CdGe₂Nd₂(1 0 0) surface in #127, terminated by Cd over Ge
functional: r2SCAN
WF: 4.1 eV

Au2Al in Pnnm, (010) surface, ending in Au over Al
functional: r2SCAN
WF: 4.6 eV

CCoLu(1 0 0) surface in #131, terminated by Lu₂C over Co₂C
functional: r2SCAN
WF: 3.5 eV

O₂₁Ru₆Sr₇(01-12) surface in #146, terminated by SrO (out of SrO₂) over SrO₂ and Ru
functional: r2SCAN
WF: 3.3 eV

SeZr₃(1 0 0) surface in #86, terminated by Zr over Se
functional: r2SCAN
WF: 3.2 eV

AgBa₄Zn₃(0 1 0) surface in #25, terminated by Ba₂AgZn over Ba₂Zn₂
functional: r2SCAN
WF: 2.4 eV

NaCl-type DyP(1 1 0) surface, terminated by half a plane of DyP over DyP
functional: r2SCAN
WF: 4.1 eV

BCr₂(0 1 0) surface in #70, terminated by Cr over Cr₂B₂
functional: r2SCAN
WF: 4.0 eV
lab value: BCr2 (Fddd): work function = 2.46 eV (extrapolated to 0 K from linear high-temperature dependence)

La₅O₁₂Sn₂(0 0 1) surface in #12, terminated by 2 O over La
functional: r2SCAN
WF: 5.6 eV

Co₂Si₃(1 0 0) surface in #116, terminated by Si over 2 Co
functional: r2SCAN
WF: 4.8 eV

PtRu₅(10-11) surface in #189, terminated by Ru over Ru, Ru and Pt
functional: r2SCAN
WF: 4.4 eV

Zr4SbAsP2 in P-6m2, (10-10) surface, ending in Sb (out of Zr2Sb) over 2 Zr (out of Zr2As) and 2 P
functional: r2SCAN
WF: 4.2 eV